Calculated properties

| compound | space group | case | theory | result |
|---|---|---|---|---|
| ZnRh2Si | P4/mmm, No. 123 | - | DFT-PBEsol | lowest Γ-point phonon frequency excluding acoustic modes (imaginary reported as negative) 94.78 1/cm |
| In2ZnS2Se2 | P1, No. 1 | - | PET-OMat-S+D3(BJ) (machine-learned potential) | lowest Γ-point phonon frequency excluding acoustic modes (imaginary reported as negative) 70.74 1/cm |
| CSi2 | I-4m2, No. 119 | - | DFT (r2SCAN) | lowest Γ-point phonon frequency excluding acoustic modes (imaginary reported as negative) 184.2 1/cm |
| PtB | Cmcm, No. 63 | in the NiB lattice | hybrid DFT (HSE06) | lowest Γ-point phonon frequency excluding acoustic modes (imaginary reported as negative) 188.8 1/cm |
| Th3P4 | R-3m, No. 166 | - | DFT-PBEsol | lowest Γ-point phonon frequency excluding acoustic modes (imaginary reported as negative) 65.22 1/cm |
| NbTa2CN2 | Pm, No. 6 | +3% shear deformation between [100] and [010] | PET-OMat-S (machine-learned potential) | lowest Γ-point phonon frequency excluding acoustic modes (imaginary reported as negative) 141.5 1/cm |
| Zn2Al2Se3Te2 | P-3m1 | - | rVV10 | lowest Γ-point phonon frequency excluding acoustic modes (imaginary reported as negative) -100.1 1/cm |
| YLuO3 | P2_1/m, No. 11 | - | DFT-PBEsol | lowest Γ-point phonon frequency excluding acoustic modes (imaginary reported as negative) 105.9 1/cm; average ε_∞ 3.850; static refractive index n(0) averaged over directions 1.962 |
| cubic double perovskite NbAlSr2O6 | - | uniaxial [110] strain of +1.6%, laterally clamped | r2SCAN+D3(BJ)-ATM | lowest Γ-point phonon frequency excluding acoustic modes (imaginary reported as negative) 26.81 1/cm; average ε_∞ 4.237; static refractive index n(0) averaged over directions 2.058 |
| Co4GaAlSn2 | Pmmm | - | MACE-MPA-0 (machine-learned potential) | lowest Γ-point phonon frequency excluding acoustic modes (imaginary reported as negative) 82.66 1/cm |
| 3R-NbSe2 | R3m | +0.5% biaxial strain in the (0001) plane | rVV10 | lowest Γ-point phonon frequency excluding acoustic modes (imaginary reported as negative) 122.1 1/cm |
| IrSrRbH6 | F-43m, No. 216 | - | DFT-PBEsol | lowest Γ-point phonon frequency excluding acoustic modes (imaginary reported as negative) 93.97 1/cm; average ε_∞ 3.622; static refractive index n(0) averaged over directions 1.903; birefringence Δn (n_e − n_o) 0.000 |
| TiNb2Mo3 | Cmm2 | +1.2% biaxial strain in the (100) plane | DFT-PBEsol | lowest Γ-point phonon frequency excluding acoustic modes (imaginary reported as negative) 64.58 1/cm |
| LaRu2GeP | I4mm | +1% biaxial strain in the (001) plane | SevenNet-0 (machine-learned potential) | lowest Γ-point phonon frequency excluding acoustic modes (imaginary reported as negative) 58.88 1/cm |
| RbCoF6 | R-3m | - | DFT (r2SCAN) | lowest Γ-point phonon frequency excluding acoustic modes (imaginary reported as negative) -98.77 1/cm |
| Al2CuIr | Fm-3m, No. 225 | - | hybrid DFT (HSE06) | lowest Γ-point phonon frequency excluding acoustic modes (imaginary reported as negative) 118.3 1/cm |